At the r2SCAN+rVV10 level, the 180° domain wall on (010) in polar orthorhombic (Pca21) HfO2 (with the tetragonal pattern kept and the polar layers shifted by half a cell, at +2% biaxial strain across the polar axis) (remark: not checked against measurements) shows a domain wall formation energy (DWE) of 298.3 mJ/m², an Em of the whole wall for one step, with O retained in its cation tetrahedron of 26.6 mJ/m², a critical field for rigid domain-wall motion at 0 K with oxygen remaining in its cation tetrahedron of 2.1 MV/cm, a ΔP across the wall (O staying in its cation tetrahedron) of 93.4 μC/cm2 and a dilatation normal to the domain wall of 13 pm.
At the r2SCAN+rVV10 level, the 180° ferroelectric domain wall parallel to (100) in the polar orthorhombic (Pca2_1) phase of ZrO2 (with polar layers in register and the tetragonal pattern intact, strained -1% biaxially in the plane normal to the polar axis) (remark: not checked against measurements) shows a domain wall formation energy (DWE) of 233.8 mJ/m², an Em of the whole wall for one step, with O retained in its cation tetrahedron of 54.3 mJ/m², a critical field for rigid domain-wall motion at 0 K with oxygen remaining in its cation tetrahedron of 4.9 MV/cm, a ΔP across the wall (O staying in its cation tetrahedron) of 114.3 μC/cm2 and a dilatation normal to the domain wall of 0 pm.
According to r2SCAN+rVV10, the 180° ferroelectric domain wall parallel to (100) in the polar orthorhombic (Pca2_1) phase of Hf0.5Zr0.5O2 (with the tetragonal pattern kept and the polar layers shifted by half a cell, cations ordered in planes that alternate along a) (remark: not checked against measurements) has a domain wall formation energy (DWE) of 435.5 mJ/m², an Em of the whole wall for one step, with O retained in its cation tetrahedron of 5.5 mJ/m², a critical field for rigid domain-wall motion at 0 K with oxygen remaining in its cation tetrahedron of 0.50 MV/cm, a ΔP across the wall (O staying in its cation tetrahedron) of 108.0 μC/cm2 and a dilatation normal to the domain wall of 12 pm.